With r2SCAN, we obtain for the (311) surface of MnRh3IrGa3 in Fd-3m a surface energy of 2.12 J/m^2.

With r2SCAN, we obtain for Sn4Nb8W5O39 in P4 an elastic shear modulus of 63 GPa and a tensile modulus of 162 GPa.

Calculations on Al$_2$BeSiN$_4$ (110) in Pc, No. 7 with r2SCAN (remark: may be polar) yield a surface energy of 2.38 J/m^2.

Calculations on FePd4 in C2/m with r2SCAN yield an elastic shear modulus of 58 GPa and a tensile modulus of 157 GPa.

With r2SCAN, we obtain for Sn$_8$Pd$_{39}$Sc$_7$SiB in Imm2, No. 44 a net magnetic moment μ of 0.00 μB per atom.

With r2SCAN, we obtain for WFeN$_2$ in P6$_3$/mmc, No. 194 (elements: metals) an energy cost of the most favourable interchange of two atoms of different species of 2.55 eV.

With r2SCAN, we obtain for double perovskite WCa$_3$O$_6$ (11$\bar{3}$) a surface energy of 1.18 J/m^2.

Calculations on CuNa$_2$P in Cmcm, No. 63 with r2SCAN yield a crystal density of 3.01 g/cm3, a decomposition energy ΔE$_d$ (compound minus competing phases) of -37 meV atom⁻¹ and an E$_{coh}$ of 2.83 eV/atom.

With r2SCAN, we obtain for the (20-1) surface of La2SiO5 in C2/c an electron affinity (semilocal DFT) of 1.11 eV and a semi-local DFT ionization potential (IP) of 6.24 eV.

Calculations on Mo$_2$CrGaO$_8$ in Immm, No. 71 with HSE06 yield a calculated energy band gap of 1.91 eV.

Calculations on ZrTa2Al2C2 in R-3m with r2SCAN yield an elastic shear modulus of 91 GPa and a tensile modulus of 231 GPa.

Calculations on Zn$_3$K$_2$H$_8$ in P2$_1$/c, No. 14 with r2SCAN yield a net magnetic moment μ of 0.00 μB per atom.